Q: What does DFT (PBEsol) give for MgBeSn2P4 (I-4, no. 82)?
A: The atomic volume is 22.0 Å³ per atom.

Task: estimate the HISS result for a Ge substitutional on Al (Ge(Al)) in CoAl2S4 (I41/amd, no. 141) (on 1 of 8 sublattice sites) (remark: not the ground state; doubtful: the moment doesn't fit the electron count, so bands are partly filled on this k-mesh).
Answer: computed widest band gap in the vicinity of the Fermi level 1.014 eV, computed electronic gap between occupied and empty levels 0.000 eV, net spin magnetic moment per cell 11.5 μ_B and largest local magnetic moment (spin contribution) 2.596 μ_B

Q: What does DFT-LDA give for a neutral vacancy on the Y sublattice (V(Y)) (site 2 of 3) in La3Y5S8 (R-3m, no. 166) (32-atom supercell, referenced to the pure elements) (remark: doubtful: it includes the strain energy of another functional's geometry)?
A: The formation enthalpy is 1.80 eV.

Q: What does PET-OMat-S (machine-learned potential) give for the (101) surface of TiAu2 (I4/mmm, no. 139) (15.8 Å thin film)?
A: The specific surface energy is 1.73 J m-2.